compound, space group, theory, remark, ΔE relative to R-3c [meV atom⁻¹]
In2O3, Pnma, PBE, doubtful: it includes the strain energy of another functional's geometry, 203.1